| Compound | Space group | Case | Method | Result |
|---|---|---|---|---|
| cubic Pd3V | Pm-3m, #221 | - | DFT-PBEsol | lattice constant a 3.837 Å |
| tetragonal CuZr2As4 | P-4m2, #115 | - | DFT-r2SCAN | lattice constant a 3.764 Å; lattice constant c 9.154 Å |
| tetragonal RhCaN | P4/mmm, #123 | - | DFT-r2SCAN | lattice constant a 3.589 Å; lattice constant c 3.746 Å |
| tetragonal Ir2MnTa | P4/mmm, #123 | hafnium dopant on a tantalum site (HfTa), on 1 of 8 sublattice sites | DFT-PBEsol | lattice constant a 3.887 Å; lattice constant c 3.761 Å; mean distance from the doped site to its 12 nearest neighbours 2.753 Å; change in volume per atom 0.655 % |